At the WC level, SrLaZnNbO6 (space group P1, #1) (remark: doubtful) shows a directionally averaged hole effective mass (harmonic mean) of 0.758 mₑ.